First-principles data

DFT-r2SCAN run on tetragonal CaSr5Zn4(101) slab [P4/mmm], film thickness 11.3 Å finished: work function = 3.01 eV
HISS run on SrAg2GaSi [I4mm], (100) surface, 8.9 Å film finished: work function = 3.40 eV